First-principles data

1. amorphous Al2O3 film surface with an areal OH density of 7.2/nm², MoCl5 adsorbed on a full inhibitor layer of trimethoxy(phenyl)silane (bound by SiPh(OMe)3 + H* → SiC8H11O2* + CH4O; 1.8 per nm²), A = 1.11 nm² per cell: r2SCAN+rVV10 (remark: not checked against measurements; one patch of a glass that a learned potential made; the slab has a lower form) molecular adsorption energy (negative if bound) -1.01 eV